crystal	space group	case	functional	remark	result
m-HfO$_{2}$	-	substitutional N on the O site (NO), O site with 3 Hf ligands, mean bond length 2.08 Å, net spin moment 1 μB when the charge is +4 and 0 μB when it is +3, metastable geometry at charge +3	HISS	it has rearranged away from the named sites; one charge is never the lowest (negative U)	generalized coordinate change ΔQ, charge states +4/+3 3.49 amu^½ Å; max. atomic displacement, +4/+3 0.32 Å
α-quartz SiO$_{2}$	P3$_{2}$21, #154	Ir interstitial (Ir$_{\mathrm{i}}$), total magnetization (μB): 0 for q = -1, 1 for q = -2, metastable minimum for q = -1	r2SCAN	-	generalized coordinate change ΔQ, charge states -1/-2 4.53 amu^½ Å; max. atomic displacement, -1/-2 0.30 Å
beta-Si$_{3}$N$_{4}$	-	substitutional Cd on the Si site (CdSi), total spin moment of 1 μB in the -1 charge state and 0 μB in the -2 charge state	DD-r²SCAN	-	generalized coordinate change ΔQ, charge states -1/-2 1.38 amu^½ Å; max. atomic displacement, -1/-2 0.10 Å
4H-SiC	P6$_{3}$mc, #186	Pt interstitial (Pt$_{\mathrm{i}}$), total spin moment of 1 μB in the -1 charge state and 0 μB in the -2 charge state	HISS	-	generalized coordinate change ΔQ, charge states -1/-2 1.41 amu^½ Å; max. atomic displacement, -1/-2 0.12 Å
zincblende SiGe	-	substitutional Pd on the Si site (PdSi), ordered alloy, total magnetic moment 0 μB for q = 0 and 1 μB for q = -1	HSE06	the same atoms are lower as another defect; the spin is unsure	generalized coordinate change ΔQ, charge states 0/-1 5.25 amu^½ Å; max. atomic displacement, 0/-1 0.22 Å
diamond cubic Si	Fd-3m, #227	divacancy (VSi–VSi), total spin moment of 0 μB in the 0 charge state and 1 μB in the -1 charge state	HSE06	may be a broken-symmetry spin state; the spin is unsure	generalized coordinate change ΔQ, charge states 0/-1 3.46 amu^½ Å; max. atomic displacement, 0/-1 0.26 Å
α-GaN	-	Ru interstitial (Ru$_{\mathrm{i}}$), total spin moment of 0 μB in the +2 charge state and 1 μB in the +1 charge state	r2SCAN	one charge is never the lowest (negative U)	generalized coordinate change ΔQ, charge states +2/+1 2.70 amu^½ Å; max. atomic displacement, +2/+1 0.20 Å
wurtzite AlN	P6$_{3}$mc, #186	substitutional Ru on the Al site (RuAl), total spin moment of 1 μB in the 0 charge state and 2 μB in the -1 charge state	r2SCAN	the spin is unsure	generalized coordinate change ΔQ, charge states 0/-1 0.95 amu^½ Å; max. atomic displacement, 0/-1 0.12 Å
corundum (Al$_{2}$O$_{3}$)	-	Ir interstitial (Ir$_{\mathrm{i}}$), total magnetization (μB): 1 for q = 0, 0 for q = -1, metastable minimum for q = 0	HISS	one charge is never the lowest (negative U)	generalized coordinate change ΔQ, charge states 0/-1 6.13 amu^½ Å; max. atomic displacement, 0/-1 0.41 Å
beta-Ga$_{2}$O$_{3}$	C2/m, #12	substitutional Li on the Ga site (LiGa), Ga site with 6 O ligands, mean bond length 2.00 Å, net spin moment 1 μB when the charge is -1 and 0 μB when it is -2, metastable geometry at charge -1	HISS	-	generalized coordinate change ΔQ, charge states -1/-2 2.34 amu^½ Å; max. atomic displacement, -1/-2 0.19 Å